BEEF-vdW predicts that the (11-20) Mo2NbTiN4 surface (P-6m2) (5.7 Å thick film) (remark: doubtful: it includes the strain energy of another functional's geometry) has a specific surface energy of 2.43 J m-2. r²SCAN+rVV10 gives the (10-10) Fe3V2Si surface (P6_3/mmc) (4.0 Å thick film) (remark: doubtful: it includes the strain energy of another functional's geometry) a specific surface energy of 3.05 J m-2.